Formula & Case & Functional & Widest Cl–W–N angle [deg] \\
\hline
gaseous WCl5(py)⁻ & triplet, anion of: pentachloro(pyridine)tungsten & ωB97X-D3(BJ) & 180 \\